Ta4MoCr (P4/mmm, #123), neutral V_{Mo} center, 24-atom supercell by r2SCAN => average displacement of first-nearest-neighbor atoms away from the defect site -0.028 Å, maximum change in position of a host atom 0.036 Å
Sr2InSbO6 (C2/m, #12), neutral V_{O} center (4-fold site), 30-atom supercell by r2SCAN => average displacement of first-nearest-neighbor atoms away from the defect site -0.061 Å, maximum change in position of a host atom 0.474 Å
Pt2NiCuAl2 (R3m, #160), neutral V_{Al} center (site 1 of 2), 24-atom supercell by r2SCAN => average displacement of first-nearest-neighbor atoms away from the defect site -0.065 Å, maximum change in position of a host atom 0.325 Å
Zr5Pb3P (P63/mcm), neutral Pb vacancy, 36-atom cell by r2SCAN => average displacement of first-nearest-neighbor atoms away from the defect site -0.035 Å, maximum change in position of a host atom 0.096 Å
V3W3N4 (P4mm, #99), neutral Vac_{N} center (site 3 of 4), 40-atom supercell by r2SCAN => average displacement of first-nearest-neighbor atoms away from the defect site -0.116 Å, maximum change in position of a host atom 0.315 Å
Ga2Al4P3As3 (Pmm2, #25), neutral Ga_{Al} center (site 1 of 4), 24-atom supercell by PBEsol => average displacement of first-nearest-neighbor atoms away from the defect site -0.002 Å, maximum change in position of a host atom 0.007 Å
Mn2FeSi (I4/mmm, #139), neutral Mn_{Fe} center, 32-atom supercell by r2SCAN => average displacement of first-nearest-neighbor atoms away from the defect site 0.070 Å, maximum change in position of a host atom 0.078 Å
CoPd9Cu2 (P4/mmm, #123), neutral Pd_{Cu} center, 48-atom supercell by r2SCAN (remark: not the ground state) => average displacement of first-nearest-neighbor atoms away from the defect site 0.031 Å, maximum change in position of a host atom 0.035 Å
Pb5SnSe6 (P-3m1), neutral Pb vacancy (site 2 of 3), 36-atom cell by r2SCAN => average displacement of first-nearest-neighbor atoms away from the defect site 0.088 Å, maximum change in position of a host atom 0.176 Å
ordered BeZn2S0.5Se2.5 (P3m1, #156), neutral Se_{S} center, 48-atom supercell by HSE06 => average displacement of first-nearest-neighbor atoms away from the defect site 0.079 Å, maximum change in position of a host atom 0.093 Å
Ga3BNP3 (Amm2), neutral Ga vacancy (next to 1 N), 32-atom cell by r2SCAN (remark: doubtful: the result may have an error that comes from the set-up or the analysis) => average displacement of first-nearest-neighbor atoms away from the defect site 0.236 Å
Hf2PtS4Se2 (P3m1, #156), neutral V_{S} center (site 4 of 4), 36-atom supercell by r2SCAN+D3(BJ) => average displacement of first-nearest-neighbor atoms away from the defect site 0.068 Å, maximum change in position of a host atom 0.069 Å
MgTiIrRh (F-43m, #216), neutral Mg_{Ir} center, 32-atom supercell by r2SCAN => average displacement of first-nearest-neighbor atoms away from the defect site 0.061 Å, maximum change in position of a host atom 0.085 Å
SrAu3Sn3 (Pmmn, #59), neutral V_{Au} center (7-fold site), 28-atom supercell by r2SCAN => average displacement of first-nearest-neighbor atoms away from the defect site -0.121 Å, maximum change in position of a host atom 0.161 Å
CrPSe4 (P-1, #2), neutral V_{Se} center (site 2 of 4), 36-atom supercell by r2SCAN+rVV10 => average displacement of first-nearest-neighbor atoms away from the defect site 0.198 Å, maximum change in position of a host atom 1.154 Å
ReAgF6 (R-3, #148), neutral V_{F} center, 32-atom supercell by PBEsol => average displacement of first-nearest-neighbor atoms away from the defect site 0.165 Å, maximum change in position of a host atom 0.713 Å
Ta2Rh3Ni3 (Pmmm), neutral Ni-on-Rh antisite (site 1 of 3), 32-atom cell by PBEsol => average displacement of first-nearest-neighbor atoms away from the defect site -0.030 Å, maximum change in position of a host atom 0.043 Å
TiCoNiZn (F-43m, #216), neutral V_{Zn} center, 32-atom supercell by PBEsol => average displacement of first-nearest-neighbor atoms away from the defect site -0.072 Å, maximum change in position of a host atom 0.080 Å
NbPd6Zn (P4/mmm, #123), neutral V_{Zn} center, 32-atom supercell by r2SCAN => average displacement of first-nearest-neighbor atoms away from the defect site 0.007 Å, maximum change in position of a host atom 0.058 Å
Pd6AuAg (P4/mmm, #123), neutral V_{Pd} center (next to 4 Ag and 8 Pd), 32-atom supercell by r2SCAN => average displacement of first-nearest-neighbor atoms away from the defect site -0.038 Å, maximum change in position of a host atom 0.085 Å
Co3PtPd (R3m), neutral Co vacancy (next to 9 Co and 3 Pd), 35-atom cell by r2SCAN => average displacement of first-nearest-neighbor atoms away from the defect site -0.006 Å, maximum change in position of a host atom 0.075 Å
PtGaSi (P4/nmm), neutral Pt-on-Si antisite, 24-atom cell by r2SCAN => average displacement of first-nearest-neighbor atoms away from the defect site 0.138 Å, maximum change in position of a host atom 0.145 Å
MgLaAgSi2 (I-4m2, #119), neutral V_{Ag} center, 25-atom supercell by r2SCAN => average displacement of first-nearest-neighbor atoms away from the defect site -0.011 Å, maximum change in position of a host atom 0.077 Å
LiTcF6 (Fm-3m, #225), neutral V_{Li} center, 32-atom supercell by r2SCAN => average displacement of first-nearest-neighbor atoms away from the defect site 0.058 Å, maximum change in position of a host atom 0.058 Å